Calculated properties

Crystal	Case	Functional	Remark	Result
t-Hf₀.₅Zr₀.₅O₂ (100) slab in vacuum (P42/nmc, 8 cation layers)	indices defined for lattice constants 3.6, 3.6, 5.2 Å, hafnium and zirconium occupying alternate planes, double-sided adsorption with 1 NH₃ per side in a 37 Å² cell	r2SCAN+rVV10	the same calculation in HSE06 missed its lab check; it may have no barrier to the lower form; sensitive to the arrangement of H; only metastable; the k-mesh can miss a band edge	ionisation energy from the bulk band edge (mean of both faces) 6.33 eV
freestanding (1̄11)-oriented monoclinic ZrO₂ (P21/c) thin film with a thickness of 6 cation layers	clean surfaces, 2 Lu substituting for Zr and 1 O vacancy per 44 Å² cell, dopants in the surface cation layer	one-shot HSE06 on r2SCAN+rVV10 orbitals and geometries	not checked against measurements; the k-mesh can miss a band edge; 4f levels left out	ionisation energy I for the face near the dopant sites 6.81 eV; IP (far surface) 7.59 eV; electron affinity (EA) at the face closest to the dopants 1.72 eV; electron affinity χ on the far side of the film 2.50 eV; calculated VBM–CBM gap (counting any surface states) 5.09 eV
c-HfO₂ (111) slab in vacuum (Fm-3m, 5 cation layers)	H₂O coverage of 2 per 44 Å² on each side	r2SCAN+rVV10	not checked against measurements; the film left that phase as it relaxed, and what it became depends on the search; sensitive to the arrangement of H; the k-mesh can miss a band edge	ionisation potential referenced to the higher of the two faces' vacuum levels 6.90 eV; lower of the two faces' vacuum levels minus the valence band edge energy 5.97 eV; depth of the conduction band minimum below the higher of the two surface vacuum levels 2.86 eV; E_vac − E_CBM on the side where the vacuum level is lower 1.93 eV; calculated VBM–CBM gap (counting any surface states) 4.04 eV
(0001) slab in vacuum with 2 cation layers cleaved from bulk wurtzite AlN (space group P6_3mc)	(2×2) surface cell, OH⁻ on the positive face and H⁺ on the negative face, 3 of each added per 33 Å²	one-shot HSE06 on r2SCAN+rVV10 orbitals and geometries	not checked against measurements; it may have no barrier to the lower form; sensitive to the arrangement of H; only metastable; the k-mesh can miss a band edge	ionization energy at the positive polar face 6.96 eV; ionization energy of the negative polar surface 4.83 eV; electron affinity χ of the positively poled surface 3.01 eV; electron affinity χ of the negatively poled surface 0.88 eV; calculated VBM–CBM gap (counting any surface states) 3.96 eV
free-standing La₂O₃ (011̄1) thin film of 6 cation layers (hexagonal, P-3m1)	each face with 1 O swapped for 2 Cl apiece per 55 Å² cell, 2 × 1 lateral supercell, indexing cell 3.9 × 3.9 × 6.1 Å	one-shot HSE06 on r2SCAN+rVV10 orbitals and geometries	this method missed its lab check; the k-mesh can miss a band edge	ionisation energy from the bulk band edge (mean of both faces) 8.12 eV
a free-standing (101) film of 6 cation layers cut from tetragonal (P42/nmc) ZrO2	indexed on a 3.6 × 3.6 × 5.2 Å cell, with 2 H2O taken up on each face, doped with 2 Gd for Zr and 1 O vacancy per 45 Å² cell, dopants in the middle layers	one-shot HSE06 on r2SCAN+rVV10 orbitals and geometries	not checked against measurements; sensitive to the arrangement of H; the k-mesh can miss a band edge; 4f levels left out	ionisation potential referenced to the higher of the two faces' vacuum levels 7.69 eV; lower of the two faces' vacuum levels minus the valence band edge energy 7.30 eV; depth of the conduction band minimum below the higher of the two surface vacuum levels 2.22 eV; E_vac − E_CBM on the side where the vacuum level is lower 1.84 eV; calculated VBM–CBM gap (counting any surface states) 5.47 eV
freestanding (1̄11)-oriented monoclinic ZrO₂ (P21/c) thin film with a thickness of 6 cation layers	with 2 H2O taken up on each face, doped with 1 Ge for Zr per 44 Å² cell, dopants in the second cation layer	one-shot HSE06 on r2SCAN+rVV10 orbitals and geometries	not checked against measurements; sensitive to the arrangement of H; the k-mesh can miss a band edge	ionisation energy I for the face near the dopant sites 7.29 eV; IP (far surface) 7.28 eV; electron affinity (EA) at the face closest to the dopants 2.12 eV; electron affinity χ on the far side of the film 2.12 eV; calculated VBM–CBM gap (counting any surface states) 5.17 eV
freestanding (111)-oriented monoclinic Hf₀.₅Zr₀.₅O₂ (P21/c) thin film with a thickness of 6 cation layers	Hf and Zr in alternate planes, bare, doped with 1 Si for Hf per 49 Å² cell, dopants in the outermost cation layer	one-shot HSE06 on r2SCAN+rVV10 orbitals and geometries	not checked against measurements; includes a lasting rearrangement of the host; the k-mesh can miss a band edge	ionisation energy I for the face near the dopant sites 8.04 eV; IP (far surface) 7.73 eV; electron affinity (EA) at the face closest to the dopants 2.77 eV; electron affinity χ on the far side of the film 2.46 eV; calculated VBM–CBM gap (counting any surface states) 5.27 eV
10-cation-layer free-standing slab of F-43m zinc blende ZnO bounded by (110) faces	indexing cell 4.5 × 4.5 × 4.5 Å, surface cell 2×2, H₂O coverage per face: 6 per 58 Å²	one-shot HSE06 on r2SCAN+rVV10 orbitals and geometries	not checked against measurements; sensitive to the arrangement of H; the k-mesh can miss a band edge	ionization energy averaged over both surfaces 6.28 eV; electron affinity averaged over both surfaces 3.46 eV; calculated VBM–CBM gap (counting any surface states) 2.82 eV
freestanding (1̄11)-oriented monoclinic Hf₀.₅Zr₀.₅O₂ (P21/c) thin film with a thickness of 6 cation layers	Hf and Zr in alternate planes, with 2 H2O taken up on each face, doped with 1 Sr for Hf and 1 O vacancy per 44 Å² cell, dopants in the middle layers	r2SCAN+rVV10	not checked against measurements; sensitive to the arrangement of H; the k-mesh can miss a band edge	ionisation energy at the face with the higher vacuum level before doping 6.53 eV; ionisation energy at the face with the lower vacuum level before doping 6.61 eV; EA at the face with the higher vacuum level prior to doping 2.54 eV; electron affinity of the surface that had the lower vacuum level before doping 2.61 eV; calculated VBM–CBM gap (counting any surface states) 3.99 eV
unsupported (010) thin film of brookite-phase TiO₂ with 6 cation layers	Miller indices referred to a 9.2 × 5.4 × 5.1 Å cell, 5 H₂O adsorbed per 47 Å² surface cell on each side	r2SCAN+rVV10	the same calculation in HSE06 missed its lab check; some molecules are loosely bound and turn easily; sensitive to the arrangement of H; the k-mesh can miss a band edge	ionisation energy from the bulk band edge (mean of both faces) 7.10 eV
isolated slab with 8 metal-atom layers built from bulk antipolar Pbca ZrO₂ in the (201) orientation	Miller indices referred to a 10.1 × 5.3 × 5.1 Å cell, 6 H₂O adsorbed per 75 Å² surface cell on each side	one-shot HSE06 on r2SCAN+rVV10 orbitals and geometries	not checked against measurements; some molecules are loosely bound and turn easily; sensitive to the arrangement of H; the k-mesh can miss a band edge	ionization energy averaged over both surfaces 7.76 eV; electron affinity averaged over both surfaces 2.25 eV; calculated VBM–CBM gap (counting any surface states) 5.50 eV